{"compound": "Sc2MgIr5B2", "space_group": "P4/mbm, #127", "method": "r²SCAN", "Sc 3d PDOS per atom integrated over occupied states": 1.8, "centre of gravity of the occupied Sc 3d states with respect to the Fermi energy [eV]": -2.75, "Ir 5d PDOS per atom integrated over occupied states": 8.0, "centre of gravity of the occupied Ir 5d states with respect to the Fermi energy [eV]": -3.24, "B 2p PDOS per atom integrated over occupied states": 2.6, "centre of gravity of the occupied B 2p states with respect to the Fermi energy [eV]": -5.17}
{"compound": "(H3O)NO3 (oxonium nitrate)", "space_group": "Pna2_1, #33", "method": "r2SCAN+rVV10", "N 2p PDOS per atom integrated over occupied states": 1.8, "DOS-weighted average of E − E_VBM over occupied N 2p states [eV]": -7.25, "H 1s PDOS per atom integrated over occupied states": 0.4, "DOS-weighted average of E − E_VBM over occupied H 1s states [eV]": -7.96, "O 2p PDOS per atom integrated over occupied states": 4.6, "DOS-weighted average of E − E_VBM over occupied O 2p states [eV]": -3.45}
{"compound": "NiCoS4", "space_group": "P2/m, #10", "method": "r2SCAN+rVV10", "Ni 3d PDOS per atom integrated over occupied states": 8.5, "centre of gravity of the occupied Ni 3d states with respect to the Fermi energy [eV]": -2.89, "Co 3d PDOS per atom integrated over occupied states": 7.6, "centre of gravity of the occupied Co 3d states with respect to the Fermi energy [eV]": -1.93, "S 3p PDOS per atom integrated over occupied states": 4.4, "centre of gravity of the occupied S 3p states with respect to the Fermi energy [eV]": -3.67}
{"compound": "BaSrMgBi2", "space_group": "Cmc2_1, #36", "method": "r2SCAN+rVV10", "Ba 5p PDOS per atom integrated over occupied states": 6.0, "DOS-weighted average of E − E_VBM over occupied Ba 5p states [eV]": -13.94, "Bi 6s PDOS per atom integrated over occupied states": 1.8, "DOS-weighted average of E − E_VBM over occupied Bi 6s states [eV]": -10.17, "Bi 6p PDOS per atom integrated over occupied states": 4.9, "DOS-weighted average of E − E_VBM over occupied Bi 6p states [eV]": -1.58}
{"compound": "C4H11Br2N", "space_group": "Pnma", "method": "r2SCAN+rVV10", "Br 4p PDOS per atom integrated over occupied states": 5.4, "DOS-weighted average of E − E_VBM over occupied Br 4p states [eV]": -1.03}
{"compound": "CeAm4N5", "space_group": "R-3m, #166", "method": "r²SCAN", "Ce 5d PDOS per atom integrated over occupied states": 1.7, "centre of gravity of the occupied Ce 5d states with respect to the Fermi energy [eV]": -2.81, "Ce 4f PDOS per atom integrated over occupied states": 0.9, "centre of gravity of the occupied Ce 4f states with respect to the Fermi energy [eV]": -1.66, "Am 6d PDOS per atom integrated over occupied states": 1.4, "centre of gravity of the occupied Am 6d states with respect to the Fermi energy [eV]": -2.60}
{"compound": "C20H18N4O15P2V4", "space_group": "P-1", "method": "r2SCAN+rVV10", "C 2p PDOS per atom integrated over occupied states": 2.6, "DOS-weighted average of E − E_VBM over occupied C 2p states [eV]": -5.66, "P 3p PDOS per atom integrated over occupied states": 1.1, "DOS-weighted average of E − E_VBM over occupied P 3p states [eV]": -7.29, "O 2p PDOS per atom integrated over occupied states": 4.9, "DOS-weighted average of E − E_VBM over occupied O 2p states [eV]": -4.55}
{"compound": "penkvilksite-1M (Na2TiSi4O11·2H2O)", "method": "r²SCAN", "O 2p PDOS per atom integrated over occupied states": 5.1, "DOS-weighted average of E − E_VBM over occupied O 2p states [eV]": -2.61}
{"compound": "Cu2CdGeTe2S2", "space_group": "Fmm2, #42", "method": "r²SCAN", "Ge 4p PDOS per atom integrated over occupied states": 2.3, "Te 5s PDOS per atom integrated over occupied states": 1.8, "DOS-weighted average of E − E_VBM over occupied Te 5s states [eV]": -11.69, "Te 5p PDOS per atom integrated over occupied states": 4.6, "DOS-weighted average of E − E_VBM over occupied Te 5p states [eV]": -3.16, "S 3p PDOS per atom integrated over occupied states": 4.8}
{"compound": "Cs4SrPb3F12", "space_group": "Im-3m, #229", "method": "r²SCAN", "F 2p PDOS per atom integrated over occupied states": 5.7, "DOS-weighted average of E − E_VBM over occupied F 2p states [eV]": -3.47}
{"compound": "Li3Cr2(PO4)2F2", "space_group": "P-1", "method": "r2SCAN+U", "F 2p PDOS per atom integrated over occupied states": 5.7, "DOS-weighted average of E − E_VBM over occupied F 2p states [eV]": -6.93}
{"compound": "YCu6Al6", "space_group": "Immm", "method": "r²SCAN", "Y 4d PDOS per atom integrated over occupied states": 2.6, "centre of gravity of the occupied Y 4d states with respect to the Fermi energy [eV]": -2.49, "Cu 3d PDOS per atom integrated over occupied states": 9.7, "centre of gravity of the occupied Cu 3d states with respect to the Fermi energy [eV]": -3.73, "Al 3p PDOS per atom integrated over occupied states": 2.4, "centre of gravity of the occupied Al 3p states with respect to the Fermi energy [eV]": -3.82}